Simulation summary

CuNZr₃ (space group Cmcm, no. 63); r2SCAN meta-GGA; lowest zone-centre optic mode frequency (negative when imaginary) 90.93 cm^-1
AlInTe₂ (space group I4/mcm, no. 140); SevenNet-l3i5 (machine-learned potential); lowest zone-centre optic mode frequency (negative when imaginary) 17.18 cm^-1
RhW (space group Pmma, no. 51); DFT (PBEsol); lowest zone-centre optic mode frequency (negative when imaginary) 61.84 cm^-1
Hg₃PbTe₄ (space group P4̄3m, no. 215); DFT (PBEsol); lowest zone-centre optic mode frequency (negative when imaginary) 12.16 cm^-1
Au₅MnSb (space group P4/mmm, no. 123); MACE-MPA-0 (machine-learned potential); lowest zone-centre optic mode frequency (negative when imaginary) 42.55 cm^-1
Ru2PtAl4 (space group R-3m); MACE-MPA-0 (machine-learned potential); lowest zone-centre optic mode frequency (negative when imaginary) 121.5 cm^-1
AsErPd (space group F4̄3m, no. 216); DFT (PBEsol); lowest zone-centre optic mode frequency (negative when imaginary) 140.8 cm^-1
AsFeIrLaP (space group C222, no. 21); HSE06 hybrid DFT; lowest zone-centre optic mode frequency (negative when imaginary) 49.66 cm^-1
Cd₄SeTe₄Zn (space group I4̄m2, no. 119); Stillinger-Weber (force field); lowest zone-centre optic mode frequency (negative when imaginary) 40.41 cm^-1
C₄MoV₅ (space group P4/m, no. 83); HSE06 hybrid DFT; lowest zone-centre optic mode frequency (negative when imaginary) 159.1 cm^-1
Ag₃C₆CsK₂ (space group C2/m, no. 12); MACE-MPA-0 (machine-learned potential); lowest zone-centre optic mode frequency (negative when imaginary) 14.64 cm^-1
PdSc₂Zn (space group Fm3̄m, no. 225); PET-OMat-S (machine-learned potential); lowest zone-centre optic mode frequency (negative when imaginary) 65.92 cm^-1
AsPt (space group P6₃/mmc, no. 194); PET-OMat-S (machine-learned potential); lowest zone-centre optic mode frequency (negative when imaginary) 24.09 cm^-1
CoNb₂Si₃ (space group Cmmm, no. 65); PET-OMat-S (machine-learned potential); lowest zone-centre optic mode frequency (negative when imaginary) -54.11 cm^-1
Mo₂NiPdSi₂ (space group F4̄3m, no. 216); PET-OMat-S (machine-learned potential); lowest zone-centre optic mode frequency (negative when imaginary) -27.54 cm^-1
BaCaPd₂Si₂ (space group P4mm, no. 99); MACE-MPA-0 (machine-learned potential); lowest zone-centre optic mode frequency (negative when imaginary) 19.54 cm^-1
O₉PbSn₄ (space group C2, no. 5); HSE12s; lowest zone-centre optic mode frequency (negative when imaginary) 34.10 cm^-1
Cd₂Pb₂SSe₃ (space group Cm, no. 8); MACE-MPA-0 (machine-learned potential); lowest zone-centre optic mode frequency (negative when imaginary) 40.36 cm^-1
Na₂Se₄SnZn (space group I4̄2m, no. 121); DFT (PBEsol); lowest zone-centre optic mode frequency (negative when imaginary) 63.84 cm^-1; mean clamped-ion dielectric constant 7.628; orientationally averaged refractive index in the long-wavelength limit 2.762
Ag₂BaGa₃ (space group P6/mmm, no. 191); DFT (PBEsol); lowest zone-centre optic mode frequency (negative when imaginary) 59.16 cm^-1
AuInPd₂ (space group P4/mmm, no. 123); DFT (PBEsol); lowest zone-centre optic mode frequency (negative when imaginary) 101.2 cm^-1
BGa₃P₄ (space group Amm2, no. 38); GFN1-xTB (tight binding); lowest zone-centre optic mode frequency (negative when imaginary) 70.12 cm^-1
Hf₄S₈SnTe₂ (space group P3m1, no. 156); r2SCAN+rVV10; lowest zone-centre optic mode frequency (negative when imaginary) 11.08 cm^-1
InScSr₂Te₄ (space group P2/m, no. 10); PET-OMat-S (machine-learned potential); lowest zone-centre optic mode frequency (negative when imaginary) 39.33 cm^-1
AgLi₃Sc₄Se₈ (space group P3̄m1, no. 164); PET-OMAD-S (machine-learned potential); lowest zone-centre optic mode frequency (negative when imaginary) 48.41 cm^-1
AlCa₅In₄ (space group P4/mmm, no. 123); DFT (PBEsol); lowest zone-centre optic mode frequency (negative when imaginary) 49.87 cm^-1
SrGeZnSb2 (space group Cmc21); PET-MAD-S 1.6 (machine-learned potential); lowest zone-centre optic mode frequency (negative when imaginary) 49.17 cm^-1
Hg₂Pb₃Te₆Zn (space group Cmmm, no. 65); MACE-MPA-0 (machine-learned potential); lowest zone-centre optic mode frequency (negative when imaginary) -97.68 cm^-1
C₉H₅F₃MoO₃ (space group P1, no. 1), under 4 GPa; r2SCAN+D3(BJ); lowest zone-centre optic mode frequency (negative when imaginary) 57.27 cm^-1
BiPSb₂Sc₄ (space group P3̄m1, no. 164); DFT (PBEsol); lowest zone-centre optic mode frequency (negative when imaginary) 75.03 cm^-1
Al₇CoCu₆ (space group P2/m, no. 10); MACE-MPA-0 (machine-learned potential); lowest zone-centre optic mode frequency (negative when imaginary) 46.70 cm^-1
C₄Fe₃Mn (space group Pmm2, no. 25); DFT-LDA; lowest zone-centre optic mode frequency (negative when imaginary) -347.3 cm^-1